formula	space group	method	minimum direct energy gap less the fundamental gap with the dielectric-dependent hybrid DD-r²SCANH [eV]
Al1 Li1 O4 Ti1	Imma	DD-r2SCANH	0.00
rock-salt CaO	Fm-3m	DD-r2SCANH	0.43
Cl4 Cs1 Ga1	I41/a	DD-r2SCANH with spin-orbit coupling	0.02
Al1 F4 Li1	I-4m2	DD-r2SCANH	0.39
Cu6 Na1 Rb1 S4	Cm	DD-r2SCANH with spin-orbit coupling	0.00
cubic CsSnCl3	Pm-3m	DD-r2SCANH with spin-orbit coupling	0.00
Ag1 C4 Rb3	R-3m	DD-r2SCANH with spin-orbit coupling	0.15
Br6 Cs2 K1 Y1	Fm-3m	DD-r2SCANH with spin-orbit coupling	0.00
PbLuCuS3	Cmcm	DD-r2SCANH with spin-orbit coupling	0.46
Mg1 Sc1 Se4 Y1	Imma	DD-r2SCANH with spin-orbit coupling	0.00
Br6 Ca1 Sr2	Pbcn	DD-r2SCANH with spin-orbit coupling	0.00
CsNaAg2Te2	P-6m2	DD-r2SCANH with spin-orbit coupling	0.00